Simulation summary

At the r2SCAN level, cubic TaNiRuZn (F-43m, No. 216) shows a computed VBM–CBM gap of 0.00 eV.
According to r2SCAN, tetragonal Ba5MgZn4 (P4/mmm, No. 123) has a Re(ε) at 633 nm of -3.1 and an imaginary part of the dielectric constant at a wavelength of 633 nm of 13.